Simulation summary

r2SCAN+rVV10 with HSE06 band edges predicts that the CaTiO3 (010)/Ca2GeO4 (010) heterojunction has a valence band step from Ca2GeO4 to CaTiO3 of 0.101 eV and a conduction band step from Ca2GeO4 to CaTiO3 of -1.43 eV.

r2SCAN+rVV10 predicts that MgBr2 (0001)/ZrS2 (0001) has a work of separation W_sep of 0.253 J m⁻², a d_min (film–substrate) of 3.74 Å and an interface dipole of -0.0324 eV.

r2SCAN gives tetragonal radium actinium iron oxide RaAcFe2O5 (P4/mmm, No. 123) a compression modulus of 137 GPa.

r2SCAN+rVV10 predicts that YSi (001)/NaCl (100), lattice match 2 has a d_min (film–substrate) of 2.82 Å and an interface dipole of 1.03 eV.

HSE06 + SOC predicts that the junction between InGaAs (In content 25%) and AlAsSb (Sb content 25%), (001) orientation, at the in-plane lattice constant of In0.25Ga0.75As has a conduction band step from In0.25Ga0.75As to AlAs0.75Sb0.25 of 0.516 eV, a valence band step from AlAs0.75Sb0.25 to In0.25Ga0.75As of 0.194 eV, a theoretical bandgap of In0.25Ga0.75As of 0.883 eV and a theoretical bandgap of AlAs0.75Sb0.25 of 1.59 eV.

r2SCAN+rVV10 gives Y6WO12 (10-11)/hexagonal BN (0001) a work of separation W_sep of 0.826 J m⁻², a d_min (film–substrate) of 1.49 Å and an interface dipole of -1.41 eV.

r2SCAN+rVV10 gives P63/mmc MnAs(10-10) on Pnma Sb2S3(100) (remark: this method failed a lab check: work of separation) a work of separation W_sep of 0.479 J m⁻².

r2SCAN+rVV10 with HSE06 band edges predicts that the Co2FeAl (100)/BeO (10-10) interface (remark: this method failed a lab check: a barrier's change between two metals on one substrate) has an electron injection barrier of 4.84 eV and a hole injection barrier of 4.75 eV.

r2SCAN+rVV10 predicts that cubic HfO2 (110)/AlAs (110) has a work of separation W_sep of 1.25 J m⁻², a d_min (film–substrate) of 1.72 Å and an interface dipole of -1.66 eV.

r2SCAN gives zinc-blende CoN an E_f of 0.1 eV/atom.

r2SCAN+rVV10 gives Pm-3m KTaO3(100) on Imma SiB3(110), fit 2 a work of separation W_sep of 0.985 J m⁻², a d_min (film–substrate) of 1.43 Å and an interface dipole of -2.88 eV.

r2SCAN+rVV10 gives Sn (100)/cubic C (111) a d_min (film–substrate) of 2.32 Å.